Calculated properties

When the aqueous cleavage of the In-N bond of [In(OH)3-NH2]⁻ (a cluster model of InN in an alkali) by HF with H3O⁺ (3 more waters included explicitly, 1 mol dm⁻³ etchant with its components already associated, metal first takes up the new ligand) is calculated with PBE0-D3(BJ)/SMD//B3LYP-D4 (remark: this method missed its lab check; the change with temperature is unreliable; the metal has fewer neighbors than in many solids, so may react far more easily than its film; the metal may hold too few waters; ωB97M-V's barriers on metals are below measured ones), the base-10 logarithm of the per-bond Eyring rate in s⁻¹ at 80 °C and a pre-associated etchant concentration of 1 mol L⁻¹ is 6.1.
We ran r2SCAN on HSE06 geometries on a nearest-neighbor Ge_In–Fᵢ pair in c-In₂O₃ (charge +1, spin 1/2, on the In site with 6 O at a mean 2.18 Å, about C1 symmetry, nucleus: In with 6 O at 2.12 to 2.31 Å, 4.45 Å from the atom with the most spin) (remark: a lower, rearranged state exists) and found that its CQ(¹¹⁵In) is 168 MHz and its ∫(ρ↑ − ρ↓) dV over the atom's Voronoi cell is 0.003 electrons.